Calculated properties

According to r2SCAN+rVV10, GaSbO<sub>3</sub> [R-3] (remark: without LO-TO splitting) has a top optical phonon of 757 cm⁻¹.
At the DFT (r2SCAN) level, Lu<sub>2</sub>Ti<sub>2</sub>O<sub>7</sub> [C2/m] (remark: without LO-TO splitting) shows a top optical phonon of 857 cm⁻¹.
At the r2SCAN+U level, BaFe(CO<sub>3</sub>)<sub>2</sub> [P-1] (remark: has imaginary modes; without LO-TO splitting) shows a top optical phonon of 1436 cm⁻¹.
According to DFT (r2SCAN), rutile-type PdF<sub>2</sub> (remark: without LO-TO splitting) has a top optical phonon of 432 cm⁻¹.
At the r2SCAN+rVV10 level, TlSbH2Cl8 [P-1] (remark: without LO-TO splitting) shows a top optical phonon of 2674 cm⁻¹.
According to DFT (r2SCAN), Ba<sub>2</sub>Pd(PO<sub>4</sub>)<sub>2</sub> [C2/m] (remark: without LO-TO splitting) has a top optical phonon of 1128 cm⁻¹.
According to DFT (r2SCAN), YNiSb [F-43m] (remark: without LO-TO splitting) has a top optical phonon of 198 cm⁻¹.
According to DFT (r2SCAN), La<sub>4</sub>Ge<sub>3</sub>S<sub>12</sub> [R3c] (remark: without LO-TO splitting) has a top optical phonon of 416 cm⁻¹.